A15 Cr3Si, Ag_Cr, substituted fraction x = 1/24 by DFT-PBEsol -> substitution energy 3.45 eV
MgLa2CBi in P4/mmm, Sn substituting for Mg, 1 in 6 by hybrid DFT (HSE06) (remark: doubtful) -> substitution energy 0.70 eV
Li2Mg2BiAs in P-4m2, tetragonal, Cd_Mg, substituted fraction x = 1/8 by DFT (r2SCAN) -> substitution energy 0.77 eV
hardystonite (Ca2ZnSi2O7), Al_Zn, substituted fraction x = 1/4 by PET-OMat-S+D3(BJ) (machine-learned potential) -> substitution energy -3.06 eV
Nb3AuN in R-3m, rhombohedral, Al_Au, substituted fraction x = 1/7 by DFT (r2SCAN) -> substitution energy 0.02 eV
Ba2ZnBi2 in Cmc2_1, orthorhombic, Sn_Bi (8-fold site), substituted fraction x = 1/12 by DFT (r2SCAN) -> substitution energy 1.11 eV
wurtzite ZnO, Co_Zn, substituted fraction x = 1/24 by r2SCAN+rVV10 -> substitution energy 1.19 eV
Hf4SnS7Se3 in P3m1, trigonal, Zr_Hf (site 3 of 4), substituted fraction x = 1/12 by MACE-MPA-0+D3(BJ) (machine-learned potential) -> substitution energy 0.19 eV
Pd2AgSn4 in R-3m, Ga substituting for Sn (10-fold site), 1 in 16 by DFT-PBEsol -> substitution energy 0.01 eV
scheelite-type ZrGeO4, Re_Ge, substituted fraction x = 1/8 by WC (remark: doubtful: it includes the strain energy of another functional's geometry) -> substitution energy 2.67 eV
CuRh2O4 in I41/amd, Se substituting for O, 1 in 16 by BEEF-vdW (remark: doubtful: it includes the strain energy of another functional's geometry) -> substitution energy 1.87 eV
Hf2NiAsP in P6_3/mmc, hexagonal, Pt_Ni, substituted fraction x = 1/6 by MACE-MPA-0 (machine-learned potential) -> substitution energy 0.81 eV
MgYSc4Se8 in R3m, rhombohedral, S_Se (next to 1 Mg and 3 Sc), substituted fraction x = 1/16 by hybrid DFT (HSE06) -> substitution energy -0.27 eV
double perovskite NaLa2RuO6, Ca_Na, substituted fraction x = 1/4 by SCAN+rVV10 (remark: not the ground state; doubtful: it includes the strain energy of another functional's geometry) -> substitution energy -2.51 eV
Cs2Rb2OBr2 in I4/mmm, tetragonal, Cl_O, substituted fraction x = 1/5 by r2SCAN+D3(BJ) (remark: doubtful: it includes the strain energy of another functional's geometry) -> substitution energy 0.04 eV
ZrFe3B2 in P6/mmm, hexagonal, N_B, substituted fraction x = 1/12 by DFT (r2SCAN) (remark: doubtful: it includes the strain energy of another functional's geometry) -> substitution energy 1.00 eV
Ca2Pd4SnSi3 in P-4m2, tetragonal, In_Sn, substituted fraction x = 1/4 by DFT (r2SCAN) -> substitution energy -0.04 eV
ordered In0.8Al0.2Sb in I-4, tetragonal, Ti_Al, substituted fraction x = 1/4 by optB88-vdW (remark: doubtful: it includes the strain energy of another functional's geometry) -> substitution energy 0.94 eV
Pb6S5Se in P-3m1, trigonal, Te_S (site 2 of 3), substituted fraction x = 1/15 by AM05 (remark: doubtful: it includes the strain energy of another functional's geometry) -> substitution energy 0.61 eV
wurtz-stannite MgCu2SiS4, Mo_Mg, substituted fraction x = 1/4 by r2SCAN+D3(BJ)-ATM -> substitution energy 4.28 eV
Pt2B in P63/mmc, Br substituting for B, 1 in 8 by r2SCAN+D3(BJ) -> substitution energy 4.29 eV
triclinic BiNbO4, Zn_Bi (6-fold site), substituted fraction x = 1/4 by hybrid DFT (HSE06) -> substitution energy 1.45 eV
RhCu2Al3 in P4/mmm, tetragonal, Si_Al (next to 6 Al, 4 Cu and 4 Rh), substituted fraction x = 1/12 by vdW-DF-cx (remark: doubtful: it includes the strain energy of another functional's geometry) -> substitution energy 0.86 eV
Hg5ZnS3Se3 in P3m1, trigonal, Sb_Se (site 1 of 3), substituted fraction x = 1/9 by r2SCAN+D3(BJ)+SOC (remark: doubtful: it includes the strain energy of another functional's geometry) -> substitution energy 1.36 eV